Task: estimate the GFN1-xTB (tight binding) result for 4H-SiC.
Answer: energy relative to the R3m structure 4.22 meV/atom